First-principles data

RbAgHgSe$_{2}$(010) surface (C2/m, monoclinic), 4.4 Å slab by LDA (remark: doubtful: it includes the strain energy of another functional's geometry) -> surface energy 0.44 J/m2
H$_{4}$MnO$_{2}$Cl$_{2}$ (C2/m, monoclinic) by r²SCAN (remark: not the ground state) -> largest spin moment on one atom 4.554 μB
Pd$_{2}$Al(100) surface (Pnma, orthorhombic), 8.1 Å slab by PET-OMat-S (machine-learned potential) -> surface energy 1.51 J/m2
Ti$_{3}$Mo$_{2}$Ni (P4/mmm, tetragonal) by SevenNet-0 (machine-learned potential) -> formation energy -0.42 eV/atom